| Compound | Symmetry | Case | Theory | Calculated direct band gap [eV] |
|---|---|---|---|---|
| Sn₂PtS₆ | No. 12 | ε_biax = -1% in the (001) plane | optPBE-vdW | 1.499 |